Computed values

formula; space group; theory; result
TlCdBrCl2; Cmcm; r2SCAN+rVV10; "electron DOS effective mass 1.0 m_0; effective density of states at the conduction band edge at room temperature 2.7e+19 per cm³; energy separation between the two lowest conduction bands 1.11 eV; mh* 2.0 m_0; hole DOS effective mass 3.0 m_0; effective DOS Nv (T = 300 K) 1.3e+20 per cm³"
tetragonal SrPt₃Ga₄; No. 123; DFT-r2SCAN; "abs. cross section per particle volume (small sphere in water, 400–700 nm) 26 μm²/μm³; abs. cross section per particle volume (small sphere in water, 700–1350 nm) 3.4 μm²/μm³"
orthorhombic VNiGe; No. 62; DFT-r2SCAN; "G-modulus 86.2 GPa; modulus of elasticity in tension 218 GPa; Poisson's ratio 0.27; crystallographic density Dx 7.66 g/cm3; hydrostatic bulk modulus 155 GPa; universal elastic anisotropy (AU) 0.34"
ScTi2Te4; C2/m; r2SCAN+rVV10; "distance between the nearest titanium and tellurium atoms 2.76 angstrom; distance between the nearest scandium and tellurium atoms 2.88 angstrom"